Simulation summary

CCHO(ads) → HCO(ads) + C(ads) on Ru(0001); RPBE//rev-vdW-DF2; ETS − EIS, with the adsorbed reactant as initial state 0.55 eV
gaseous WHF3⁻, doublet, anion of: trifluorohydridotungsten; ωB97X-D3(BJ) (remark: a ground state's spin is unsure); ZPE 0.316 eV; lowest vibrational frequency in the harmonic approximation 121 cm⁻¹; highest vibrational frequency in the harmonic approximation 1771 cm⁻¹
monoclinic hafnium oxide (P2_1/c), Pd in an interstitial position, in the lowest form on its migration path; DFT-PBEsol (remark: not checked against measurements); relaxation volume in charge state +2 with the Fermi level at the valence band maximum 10.4 Å3; defect relaxation volume in charge state +2 at EF = E_CBM 13.4 Å3
beta-silicon carbide, C-site Pd, charge +2, no free-carrier scattering; r2SCAN + T-matrix and Boltzmann transport (remark: this method missed its lab check on dopants that give free carriers; the defect's scattering is probably a little low; may not be converged in the phonon mesh; rough, as it's largely extrapolated to long waves); lattice thermal conductivity (LTC) with 1 × 10^21 defects/cm^3 at room temperature 56.9 W/m·K
low-density a-InGaZnO4 (ρ = 5.24 g/cm³), O atom (bonded to 1 In, 1 Ga and 1 Zn at 1.85 to 2.08 Å), defect-free, quenched sample 6; LAK on r2SCAN geometries (remark: such values missed their lab check; a learned potential made the glass); NQCC C_Q for ¹⁷O 4.63 MHz
rutile-structured TiO2 with Ti-site co-substitution of 1 Y and 1 Sb per 8-f.u. supercell, lowest arrangement found, stress-free, space group C2/m, the ideal rutile cell's axes a ≤ b, single domain at 0 K and fixed strain; r2SCAN+rVV10 with PBEsol's Born charges and ε∞ (remark: this method missed its lab check; functionals disagree on whether it's polar; undoped rutile TiO2 comes out much too soft); orientationally averaged static dielectric constant 105; static dielectric constant along a 83.4; total (electronic + ionic) dielectric constant along b 83.4; c-axis static κ 147
Ruddlesden-Popper phase Sr5Ti4O13, (001) film at +1% biaxial strain, space group Cmc21; DFT-PBEsol (remark: not checked against measurements; its symmetry isn't settled); strain-induced energy change ΔE from the zero-stress state 39.3 meV per formula unit; average biaxial stress (+ tensile, − compressive) 2.1 GPa
single Ru adatom on Co(0001) with Ga in a quarter of its top layer; transition-state theory on RPBE (remark: not checked against measurements; the added element's arrangement is assumed); per-path rate constant for hopping in the lowest-barrier direction at 25 °C 96 s⁻¹; per-path rate constant for hopping in the lowest-barrier direction at 100 °C 11000 s⁻¹; per-path rate constant for hopping in the lowest-barrier direction at 250 °C 2.3e+06 s⁻¹; per-path rate constant for hopping in the lowest-barrier direction at 400 °C 4.6e+07 s⁻¹